Simulation summary

r²SCAN ΔSCF on r²SCAN+rVV10 geometries run on α-cristobalite SiO2(101) with 4.9 single silanols per nm², C atom (bonded to 3 H and C; one of 4 alike) of intact adsorbed Hf(OEt)4, coverage 0.61 per nm² (remark: not checked against measurements; at best metastable, as a reacted form is lower) finished: core-level C 1s binding-energy shift (relative to C bonded to 3 H and C in gaseous Hf(OEt)4) = -0.32 eV, initial-state part of the C 1s shift (relative to C bonded to 3 H and C in gaseous Hf(OEt)4) = 0.24 eV, final-state (screening) part of the C 1s shift (relative to C bonded to 3 H and C in gaseous Hf(OEt)4) = -0.56 eV